Computed values

[DFT-r2SCAN] hcp Ru (P6_3/mmc), substitutional Li dopant (remark: the same calculation in PBEsol missed its lab check): relaxation volume = -1.2 Å³, slope of the formation energy with tensile biaxial strain in the (001) plane = 61 meV/%, slope of the formation energy with tensile strain under uniaxial stress along [100] = 22 meV/%
[r2SCAN+rVV10] perovskite-type SrTiO3/BaTiO3 superlattice with (001) interfaces, 1 and 1 cation planes in turn, stress-free, space group Cm (remark: not checked against measurements): mean bond length of Sr = 2.755 Å, shortest bond of Sr = 2.679 Å, effective coordination number of Sr = 11.8, largest displacement of Sr from its ideal site = 0.10 Å, mean bond length of Ba = 2.822 Å, shortest bond of Ba = 2.755 Å
[LC-ωPBE-D3(BJ)/SMD//B3LYP-D4] aqueous cleavage of the Si-Br bond of Si(SiH3)3-Br (a cluster model of silicon after a halogen's etch) by HO2⁻ (keeping its O-O bond), with 3 extra explicit water molecules and 1 M etchant, via an associative route (remark: this method missed its lab check; no saddle was found, so a constrained structure stands in for it; in ωB97M-V/SMD it lies below a neighboring minimum, so is no barrier from that side): Gibbs energy of the first transition state relative to the separated reactants (Si-O forms, 25 °C) = 24.5 kJ/mol
[DD-PBE0 on HSE06 geometries] InGaZnO4 (P2/m), complex of a Li substitutional on Zn and a N substitutional on O, Ga and Zn ordered in rows, charge +3, spin 1/2, on the O site with 2 Ga and 2 Zn at a mean 1.99 Å, about C1 symmetry, nucleus: O with 1 N at 1.32 Å and 2 In at 2.22 to 2.46 Å, 1.32 Å from the atom with the most spin: isotropic ¹⁷O hyperfine coupling a = -21.7 MHz, axial ¹⁷O hyperfine coupling b (A∥ = a + 2b) = -35.3 MHz, quadrupole coupling eQVzz/h of ¹⁷O = -11.1 MHz, net spin on the atom (in its Voronoi cell) = 0.193 electrons
[r2SCAN+rVV10 + harmonic transition-state theory on rescaled r2SCAN geometries and vibrations] TiSi2 (Fddd), Cl migration by the interstitial mechanism, at rest Cl takes a site of Si and pushes that atom out, with a the shortest axis and c the longest, in the fastest direction, along [001], under 1 bar each of HCl and H2, as if the solution stayed dilute and no compound formed (remark: not checked against measurements): log10 of the permeability in atoms/(m s) (100 °C) = -57.6, log10 of the permeability in atoms/(m s) (400 °C) = -24.5, log10 of the permeability in atoms/(m s) (800 °C) = -9.1
[transition-state theory on r2SCAN+rVV10] amorphous Si2N2O with 1.7 NH2, 3.4 OH and 3.4 NH per nm², SiH4 adsorbed, 1.18 nm² cell, gas at 10 Pa (remark: not checked against measurements; one patch of a glass that a learned potential made; the slab has a lower form): log10 of the equilibrium fractional coverage by the intact molecule, ignoring reactions (250 °C) = -7.9
[r2SCAN with a full core hole] amorphous In-Ga-Zn oxide (In:Ga:Zn = 1:1:4), O atom (neighbours Ga at 1.87 Å (which has 4 O), Zn at 2.01 Å (5 O), Zn at 2.02 Å (4 O), Zn at 2.09 Å (4 O)), defect-free, quenched sample 3, 1 eV broadening, energy scale calibrated to ZnO's measured peak (remark: not checked against measurements; a learned potential made the glass): peak cross-section of the O K-edge absorption (1st of 3 peaks) = 1.30 Mb, peak cross-section of the O K-edge absorption (2nd of 3 peaks) = 0.75 Mb, peak cross-section of the O K-edge absorption (3rd of 3 peaks) = 0.51 Mb
[ωB97X-D3(BJ)] gaseous FeI2, name: iron diiodide: zero-point energy = 0.039 eV
[rev-vdW-DF2//r2SCAN+rVV10] N adsorbed on clean Cu(110), coverage 1.4 nm⁻², reaction N(g) → N(surface), surface unit cell of 0.72 nm² (remark: r2SCAN+rVV10 missed its lab check): mean reaction energy (from zero up to this coverage) = -4.24 eV
[LC-ωPBE-D3(BJ)/SMD//B3LYP-D4 with no outer waters and a literature proton hydration energy] acid dissociation [Si(C6H5O2)(OH)3] ⇌ [Si(C6H4O2)(OH)3]⁻ + H⁺ in water, ligand, in any protonation state: catecholate (remark: the same calculation in ωB97M-V/SMD missed its lab check; the method's mean absolute error on like measurements is 4.1 log units): pKa at 25 °C = 5.5
[rev-vdW-DF2] oxygen substituting for a single nickel atom 3.8 Å beneath the nickel-terminated (100) surface of delta-Ni2Si, off-site relaxation of O, indices for a cell with b < a < c (remark: this method missed its lab check on pure metals; the clean slab may be magnetic): substitution energy (O taken from gaseous H2O minus H2, Ni returned to ferromagnetic solid Ni) = 2.33 eV
[ωB97M-V//ωB97X-D3(BJ)] dissociation of RuF(NH2)⁻ into Ru(NH2)⁻ and F in the gas phase (remark: not checked against measurements; a ground state's spin is unsure; spin-contaminated): dissociation energy at 0 K = 5.81 eV